{"compound": "monoclinic F8 Pd1 Sn1", "space_group": "No. 5", "method": "rev-vdW-DF2", "formation energy [eV per atom]": -1.8}
{"compound": "B(CH3)2(SCH3) precursor at a process temperature of 450 °C", "method": "B3LYP-D3(BJ) saddle energies with OrbMol vibrations in transition-state theory", "log10 of the selectivity for oxide": 0.34}
{"compound": "cubic K1 P1 Zn1", "space_group": "No. 198", "method": "r2SCAN meta-GGA", "density [g/cm³]": 3.14, "energy above competing phases [meV/atom]": 106, "cohesive energy [eV/atom]": 2.39}
{"compound": "tetragonal La1 P1 Pt3", "space_group": "No. 129", "method": "r2SCAN meta-GGA", "magnetic moment [μB per atom]": 0.0}
{"compound": "orthorhombic aluminum oxychloride (AlOCl)", "space_group": "No. 59", "method": "HSE06 hybrid DFT", "calculated band gap [eV]": 7.4}
{"compound": "crystal of silicon grown at 1200 °C with gallium impurities at a density of 10^20.5 cm⁻³", "method": "VASP (PBEsol)", "log10 of the holes per cm³": 20.50, "acceptor level [eV]": 0.0362, "supersaturation [eV]": 0.0713}
{"compound": "rhombohedral Ca1 Mg1 O6 Sn2", "space_group": "No. 146", "method": "r²SCAN+rVV10", "electron effective mass [electron masses]": 0.35}
{"compound": "+1.3% strained Rh(111) at 100 Pa and 100 °C", "method": "Our DFT code (PBE)", "remark": "counted from water less hydrogen", "energy of adsorbed O [eV]": 0.66}